First-principles data

crystal	space group	system	functional	result
TaSi4C5	P3m1	-	GFN1-xTB (tight binding)	N(E) within ~0.2 eV of EF 0.320 states/eV per atom
YZrZn2	P4/mmm	-	HSE	N(E) within ~0.2 eV of EF 0.576 states/eV per atom; average Fermi velocity 3.335 10⁵ m/s; G_VRH 45.57 GPa; E_Hill 115.5 GPa; elastic modulus C11 115.7 GPa; elastic modulus C12 67.29 GPa
B2 RhZn	-	on the lattice of RhAl	SCAN	N(E) within ~0.2 eV of EF 0.572 states/eV per atom; average Fermi velocity 6.143 10⁵ m/s
TiNbV4	No. 216	-	r²SCAN	N(E) within ~0.2 eV of EF 1.911 states/eV per atom
HfTiMoAg	No. 99	-	r²SCAN	N(E) within ~0.2 eV of EF 0.769 states/eV per atom; average Fermi velocity 3.898 10⁵ m/s
Ta2NbPd	P4/mmm	-	LDA (VWN)+SOC	N(E) within ~0.2 eV of EF 0.961 states/eV per atom; average Fermi velocity 3.549 10⁵ m/s
Sc2HfS4	No. 65	-	vdW-DF2	N(E) within ~0.2 eV of EF 0.514 states/eV per atom
Sc3Se2S2	No. 12	-	GGA-PBEsol	N(E) within ~0.2 eV of EF 0.278 states/eV per atom; G_VRH 46.71 GPa; E_Hill 113.8 GPa; Voigt-Reuss-Hill Poisson ratio ν_VRH 0.218; polycrystalline P-wave velocity 5.583 km/s; aggregate shear-wave velocity VS 3.351 km/s
titanium (Ti)	No. 229	-	vdW-DF3-opt1	N(E) within ~0.2 eV of EF 2.157 states/eV per atom; average Fermi velocity 3.150 10⁵ m/s
Ru5Pt3	No. 187	-	HSE	N(E) within ~0.2 eV of EF 0.859 states/eV per atom
YRhAuCu	Pmmm	-	GGA-PBEsol	N(E) within ~0.2 eV of EF 0.122 states/eV per atom; G_VRH 57.01 GPa; E_Hill 150.9 GPa; polarization-averaged intraband plasma energy 3.372 eV; ρ0λ averaged over transport directions 35.61 10⁻¹⁶ Ω m²; Voigt-Reuss-Hill Poisson ratio ν_VRH 0.324
PdNiCuAl	No. 119	-	r²SCAN	N(E) within ~0.2 eV of EF 0.266 states/eV per atom; average Fermi velocity 8.571 10⁵ m/s; polarization-averaged intraband plasma energy 6.543 eV; intraband plasma frequency ωp (E ∥ ab) 5.502 eV; c-axis unscreened plasma energy 8.238 eV; ρ0λ averaged over transport directions 10.20 10⁻¹⁶ Ω m²
Ge5Si2C	P3m1	+1.5% uniaxial strain along [11-20], other dimensions held	WC	N(E) within ~0.2 eV of EF 0.081 states/eV per atom
Zn2CuAl	No. 65	-	LDA	N(E) within ~0.2 eV of EF 0.297 states/eV per atom; average Fermi velocity 10.32 10⁵ m/s
Ti2SiGe	Cmmm	-	HSE	N(E) within ~0.2 eV of EF 0.414 states/eV per atom; average Fermi velocity 4.152 10⁵ m/s
CaCo2Si2	No. 139	-	SG4	N(E) within ~0.2 eV of EF 0.424 states/eV per atom
MgYAg2	No. 225	-	LDA	N(E) within ~0.2 eV of EF 0.775 states/eV per atom; average Fermi velocity 4.904 10⁵ m/s
MoV2C2	No. 166	-	AM05	N(E) within ~0.2 eV of EF 0.753 states/eV per atom
Ga4N3Sb	P3m1	-	rSCAN	N(E) within ~0.2 eV of EF 0.113 states/eV per atom
TiRhCu	No. 15	+1.5% biaxial strain in the (010) plane	r²SCAN+D3(BJ)-ATM	N(E) within ~0.2 eV of EF 0.464 states/eV per atom; strain energy 6.711 meV per atom; avg. in-plane stress (+ = tension) 5.041 GPa
La2LiZnSi2	No. 187	-	r²SCAN	N(E) within ~0.2 eV of EF 0.558 states/eV per atom; polarization-averaged intraband plasma energy 2.827 eV; intraband plasma frequency ωp (E ∥ ab) 2.789 eV; c-axis unscreened plasma energy 2.902 eV; ρ0λ averaged over transport directions 24.60 10⁻¹⁶ Ω m²; ab-plane ρ × λ 27.20 10⁻¹⁶ Ω m²
TiCuAl4	No. 123	-	WC	N(E) within ~0.2 eV of EF 0.641 states/eV per atom
PtCu2Al	No. 25	-	r²SCAN	N(E) within ~0.2 eV of EF 0.318 states/eV per atom; average Fermi velocity 7.558 10⁵ m/s; polarization-averaged intraband plasma energy 6.636 eV; ρ0λ averaged over transport directions 9.749 10⁻¹⁶ Ω m²
ScNi4Al	No. 65	-	HSE	N(E) within ~0.2 eV of EF 0.335 states/eV per atom; G_VRH 73.67 GPa; E_Hill 191.1 GPa; Voigt-Reuss-Hill Poisson ratio ν_VRH 0.297; polycrystalline P-wave velocity 6.258 km/s; aggregate shear-wave velocity VS 3.361 km/s